First-principles data

YIn₂GaO₆ in R3 was studied in HSE, where its calculated min. direct gap equals 3.671 eV.